| Compound | Case | Method | Remark | Ba effective coordination number | Mean bond length around Ba [angstrom] | Hf effective coordination number | Mean bond length around Hf [angstrom] | O effective coordination number | Mean bond length around O [angstrom] |
|---|---|---|---|---|---|---|---|---|---|
| P21/c monoclinic phase of HfO2 with Ba dopants at 6.25% of cation sites and charge-neutralizing O vacancies at 3.12% of sites | clamped to the polar phase's (111) plane at -2% biaxial strain, in its own lowest orientation, one quasi-random Hf30Ba2O62 cell | r2SCAN+rVV10 | the monoclinic phase is strongly distorted | 6.5 | 2.591 | 6.3 | 2.105 | 3.1 | 2.110 |